Simulation summary

- GaP (gallium(III) phosphide), O_P–O_P center, charge -2, atom: O with 3 Ga at 1.88 to 2.01 Å, part of the defect: r²SCAN ΔSCF (remark: such values missed their lab check; one k-point can split like atoms by about 0.3 eV) O 1s core-level binding energy shift relative to substitutional O on the P site in charge state +1 -2.08 eV, O 1s BE shift due to initial-state effects, relative to the O-on-P defect at q = +1 -2.21 eV, O 1s XPS shift due to final-state effects (referenced to oxygen substituting for phosphorus in the +1 charge state) 0.13 eV
- HfO2 (monoclinic, (001) orientation) on SiO2 (amorphous), O atom (bonded to 1 Si at 1.62 Å and 1 Hf at 2.02 Å with an angle of 149°; 2.5 Å from the defect's centre; 1.3 Å into the amorphous SiO2 from the interface) at an O vacancy with added 2 H (charge +2; 0.9 Å into the monoclinic HfO2 from the interface) in a stack: PBEsol ΔSCF on HSE06 geometries (remark: atoms' shifts narrowly missed their lab check; one small model of the interface; includes this model's interface dipole) O 1s CLS vs. the average BE in the defect-free m-HfO2 interior 0.66 eV, initial-state binding-energy shift ΔE_init of O 1s w.r.t. the interior average of pristine monoclinic-phase HfO2 -0.06 eV, O 1s final-state shift relative to the mean line of the defect-free monoclinic HfO2 interior 0.72 eV
- amorphous InGaZnO_x (In/Ga/Zn molar ratio 2/1/3), O atom (of those within 4 Å) whose 1s level changes most at an O vacancy holding two H (charge 0): HSE06 ΔSCF on r²SCAN geometries (remark: not checked against measurements; a learned potential made the glass) mean O 1s core-level binding-energy shift over 7 sites (relative to the O mean in the defect-free film) -0.02 eV, XPS binding-energy shift of O 1s from the oxygen average in the defect-free film (lowest value among 7 sites) -0.43 eV, XPS binding-energy shift of O 1s from the oxygen average in the defect-free film (highest value among 7 sites) 0.43 eV, 1-sigma scatter of the oxygen 1s core-electron binding energy shift (ΔCEBE) across 7 sites 0.36 eV
- amorphous ZrO2 on amorphous Al2O3, O atom (bonded to 3 Al at 1.72 to 1.82 Å; 2.3 Å from the defect's centre; 2.6 Å into the amorphous Al2O3 from the interface) at an O vacancy (charge 0; 4.2 Å into the amorphous Al2O3 from the interface) in a stack: HSE06 ΔSCF (remark: atoms' shifts narrowly missed their lab check; one small model of the interface) O 1s chemical shift relative to the same atom in the absence of the defect 0.00 eV